Simulation summary

We ran r²SCAN+D3(BJ) on a neutral In interstitial in In5GaSe3S3 [P1] (36-atom cell, from the pure elements) and found that its defect formation energy is 1.70 eV. We ran r2SCAN on Ca4MgTe4S [Immm] and found that its hole eff. mass (directional harmonic avg.) is 0.623 m_0, its G_H is 28.57 GPa, its E_Hill is 70.52 GPa, its Poisson's ratio from the Hill-averaged bulk and shear moduli is 0.234, its longitudinal wave velocity of the polycrystalline aggregate is 4.492 km/s and its aggregate shear-wave velocity V_S is 2.647 km/s. We ran HSE06 on the (101) surface plane of CaCl2 (calcium dichloride) [P4_2/mnm] (13.9 Å thick layer) and found that its E_vac − E_VBM is 8.17 eV. When Ga substituting for Zn (site 1 of 2) in MgZnO2 [Pmma] (1 in 8) is calculated with PBEsol, the substitutional energy is 1.17 eV. When the (100) surface of V10Mn [C2/m] (13.7 Å film) is calculated with r²SCAN+rVV10, the work function is 3.95 eV. When a Ni dopant on a B site (Ni(B)) (next to 1 As and 3 P) in B7P2As3Sb2 [R3m] (1 of 28 replaced) is calculated with AM05 (remark: doubtful: it includes the strain energy of another functional's geometry), the substitutional energy is 0.83 eV. We ran HSE06 on a (10-10)-cut slab of Cu5Al (approximately 8 Å in thickness, {11-20}-oriented in the parent hexagonal frame, silver in place of the outermost copper) and found that its calculated electronic band gap is 0.00 eV. We ran HSE06 on a P dopant on an O site (P(O)) in spinel zinc gallium oxide (1 of 16 replaced) and found that its calculated largest gap near E_F is 1.621 eV and its calculated highest occupied to lowest unoccupied eigenvalue gap is 0.000 eV. We ran PBEsol on a Pd dopant on an Ag site (Pd(Ag)) (site 1 of 4) in Ba3Ag8 [Immm] (1 of 24 replaced) (remark: doubtful: it relaxed to a cell whose proportions differ from the given one's by over 8%) and found that its D(E) averaged from about 0.4 eV below to about 0.4 eV above E_F is 0.396 states/eV per atom. When a (10-10)-cut slab of Ca3IrAl3Si2 (~12 Å thick, indexed on the ordered crystal's axes, outermost Ca replaced by Ba) is calculated with HSE06, the work function is 2.14 eV. We ran HSE06 on a (100)-cut slab of Fe2Co3Ni2 (~8 Å thick, indexed on the ordered crystal's axes, outermost Fe replaced by Ru) and found that its work function is 4.06 eV. We ran HSE06 on Co5PtNi2 [Cm] and found that its D(E) averaged from about 0.4 eV below to about 0.4 eV above E_F is 0.323 states/eV per atom, its spin polarisation in the vicinity of the Fermi level is -34.44 % and its maximum local spin moment is 2.162 Bohr magnetons.